According to LAK on r²SCAN geometries, F-43m 3C-SiC with Be impurities filling 6.25% of the Si sites (N_Be = 3.0×10²¹ cm⁻³) (periodic dopant array, charge state q = 0, cell fixed to the undoped r2SCAN lattice, local symmetry -43m, no SOC) (remark: the same calculation in HSE06 missed its lab check; another form is close in energy, and other methods may prefer it; the band is ill-defined at some k-points; the mass is rough, as the band is strongly mixed) has an optical effective mass of holes m*$_{opt}$ of 0.839 m₀ and a Drude plasma frequency of 3.15 eV. At the LAK on r²SCAN geometries level, the F-43m CdTe host with copper incorporated at 3.12% of the cadmium lattice positions (4.5×10²⁰ cm⁻³) (ordered doping with neutral centers, lattice parameters constrained to undoped r2SCAN+rVV10 values, excluding spin-orbit coupling) (remark: the same calculation in HSE06 missed its lab check; the mass is rough, as the band is strongly mixed) shows an optical effective mass of holes m*$_{opt}$ of 0.691 m₀ and a Drude plasma frequency of 0.949 eV. At the TASK on r²SCAN geometries level, the F-43m GaP host with zinc incorporated at 1.56% of the gallium lattice positions (3.9×10²⁰ cm⁻³) (neutral dopants in a periodic supercell, undoped r2SCAN lattice parameters, without SOC) (remark: the same calculation in HSE06 missed its lab check) shows an optical effective mass of holes m*$_{opt}$ of 0.436 m₀ and a Drude plasma frequency of 1.10 eV. According to TASK on r²SCAN geometries, AlSb (F-43m) with Zn on 3.12% of the Al sites (5.4×10²⁰ cm⁻³) (periodic array of neutral dopants, at the undoped r2SCAN+rVV10 lattice, no spin-orbit coupling) (remark: the same calculation in HSE06 missed its lab check) has an optical effective mass of holes m*$_{opt}$ of 0.411 m₀ and a Drude plasma frequency of 1.34 eV. According to r2SCAN, Si (Fd-3m) with Be on 0.781% of the Si sites (3.9×10²⁰ cm⁻³) (periodic array of neutral dopants, at the undoped r2SCAN lattice, no spin-orbit coupling) (remark: the same calculation in HSE06 missed its lab check; the mass is rough, as the band is strongly mixed) has an optical effective mass of holes m*$_{opt}$ of 0.392 m₀ and a Drude plasma frequency of 1.65 eV. According to TASK on r²SCAN geometries, the F-43m AlSb host with cadmium incorporated at 3.12% of the aluminum lattice positions (5.4×10²⁰ cm⁻³) (ordered doping with neutral centers, lattice parameters constrained to undoped r2SCAN+rVV10 values, excluding spin-orbit coupling) (remark: the same calculation in HSE06 missed its lab check) has an optical effective mass of holes m*$_{opt}$ of 0.423 m₀ and a Drude plasma frequency of 1.32 eV. According to TASK on r²SCAN+rVV10 geometries, γ-InSe (R3m) with Cd on 6.25% of the In sites (1.1×10²¹ cm⁻³) (bulk layered crystal, periodic array of neutral dopants, site beside 3 Se and 1 In (in its layer's lower half, along z), at the undoped r2SCAN+rVV10 lattice, site symmetry 3m, no spin-orbit coupling) (remark: the same calculation in HSE06 missed its lab check; another form is close in energy, and other methods may prefer it; the mass is rough, as the band is strongly mixed) has an optical effective mass of holes m*$_{opt}$ of 0.706 m₀ and a Drude plasma frequency of 1.44 eV. According to r2SCAN, the F-43m AlP host with magnesium incorporated at 1.56% of the aluminum lattice positions (3.8×10²⁰ cm⁻³) (neutral dopants in a periodic supercell, undoped r2SCAN lattice parameters, without SOC) (remark: the same calculation in HSE06 missed its lab check) has an optical effective mass of holes m*$_{opt}$ of 0.734 m₀ and a Drude plasma frequency of 0.845 eV. According to TASK on r²SCAN geometries, GaAlAs2 (P-4m2) with Cd on 3.12% of the Al sites (3.4×10²⁰ cm⁻³) (ordered alloy, periodic array of neutral dopants, at the undoped r2SCAN lattice, no spin-orbit coupling) (remark: the same calculation in HSE06 missed its lab check) has an optical effective mass of holes m*$_{opt}$ of 0.530 m₀ and a Drude plasma frequency of 0.943 eV.